First-principles data

Compound & System & Method & Remark & Isotropic ¹⁷O hyperfine coupling [MHz] & Principal ¹⁷O hyperfine value (smallest in size) [MHz] & Principal ¹⁷O hyperfine value (middle in size) [MHz] & Principal ¹⁷O hyperfine value (largest in size) [MHz] \\
\hline
amorphous In-Ga oxide (In:Ga = 3:1) & O atom (neighbours In at 2.04 Å (which has 4 O), In at 2.11 Å (6 O), In at 2.15 Å (5 O); 3.33 Å from the defect) at an O vacancy (charge +1; the missing O was bonded to 4 In; nearest metals In at 2.0 Å, In at 2.3 Å, In at 2.6 Å, In at 3.4 Å and In at 3.9 Å) & LAK on r2SCAN geometries & not checked against measurements; a learned potential made the glass; it may ionize in a larger cell; this form is never the stable one in HSE06 & -37.0 & -27.5 & -27.6 & -55.9 \\
amorphous InGaZnO4 of low density (4.75 g/cm³) & O atom (neighbours Ga at 1.96 Å (which has 5 O), In at 2.07 Å (5 O), In at 2.12 Å (4 O); H at 2.26 Å; 2.26 Å from the defect) at interstitial H (charge 0; as H on metal; nearest metals Zn at 1.8 Å, Zn at 1.8 Å, In at 2.7 Å, Ga at 2.9 Å and In at 3.1 Å) & HSE06 on r2SCAN geometries & a learned potential made the glass; the structure isn't a minimum in HSE06; this form is never the stable one in HSE06 & -30.5 & -9.8 & -10.0 & -71.8 \\